According to hybrid DFT (HSE06), the (001) surface of Ca₂BiF [#129] (8.8 Å thick film) has a CBM depth below vacuum of 1.9 eV.
At the HSE06+D3 level, a nanosheet of Tl₂O₂ClBr [#25] (2L) (remark: doubtful) shows a CBM depth below vacuum of 6.5 eV.